Computed values

compound	symmetry	functional	remark	ΔH_f [eV atom⁻¹]
Pb3Hf2TiO9	P3m1, trigonal	MACE-MPA-0 (machine-learned potential)	-	-2.63
HfZr2GeC4	P3m1, trigonal	LDA	doubtful: it includes the strain energy of another functional's geometry	0.02
TaTi2InB	P4/mmm, tetragonal	r²SCAN+SOC	-	-0.34
BaSr5Ga6	Cm, monoclinic	SOGGA11	-	-0.50
Y3Lu3WO12	R3	r²SCAN+D3(BJ)	-	-3.66
Li4IrCu	I422	rev-vdW-DF2	-	-0.03
Ba2ZrTiN4	P4mm	SevenNet-l3i5 (machine-learned potential)	-	-1.31
Zr4C3N	Pm-3m	SevenNet-l3i5 (machine-learned potential)	-	-1.11
GeGaAsSe	P3m1, trigonal	LDA	-	-0.27
Be2Ge2P3Sb	C2	r2SCAN	-	-0.21
Ca2P	Pnnm, orthorhombic	PBEsol	-	-0.87
Cs2TlTaSe4	I-42m	PBEsol	-	-0.93
BeMgZn2Te4	P-42m, tetragonal	r2SCAN	-	-0.63
ScAlTe3	P2_1/m, monoclinic	SCAN	doubtful: it includes the strain energy of another functional's geometry	-0.86
YScCO	P6_3mc, hexagonal	MACE-MPA-0+D3(BJ) (machine-learned potential)	-	-1.89
InBi2AsTa4O16	P1	PBEsol	-	-2.28
LaPdBi2	P4/nmm	SevenNet-l3i5 (machine-learned potential)	-	-0.74
Ba2ZrTiO6	Fm-3m	BLYP	-	-3.35
LaNiGe	I4_1md, tetragonal	PBEsol	-	-0.74
In2CS	P-4m2, tetragonal	PBEsol	-	0.20
LaPd2Sn	R-3m, rhombohedral	HSE06	-	-1.01
Ga4In2N4SbP	Cm	PET-OMat-S (machine-learned potential)	-	-0.08
BaMgCu2	R3m, rhombohedral	HSE06	-	-0.02
Sc3Tl2InS6	C2/m, monoclinic	HSE06	doubtful: it includes the strain energy of another functional's geometry	-1.50
Sr5Mg3Ge4	P-43m, cubic	LDA	doubtful: it includes the strain energy of another functional's geometry	-0.44
Cu2CoSnSe4	I-42m	SCAN+rVV10	doubtful: it includes the strain energy of another functional's geometry	-0.29
PbFI	P4/nmm	r²SCAN+SOC	-	-1.64
Ta2HfW5	P-4m2	PBEsol	-	-0.02
YCu4Al	F-43m	PBEsol	-	-0.29
FrRbKNaOBr2	Imm2, orthorhombic	PBEsol	-	-1.53
LaYCu4	F-43m, cubic	SevenNet-0 (machine-learned potential)	-	-0.14
Cu2NiAl3	P4/mmm, tetragonal	r2SCAN	-	-0.38